Computed values

When Hf2MnSe4 (space group C2/m) (on the lattice of Hf2MnS4) is calculated with PBEsol+DMFT, the largest paramagnetic-state d-shell local moment at long times is 3.712 μ_B and the largest equal-time local magnetic moment of any d shell is 3.821 μ_B.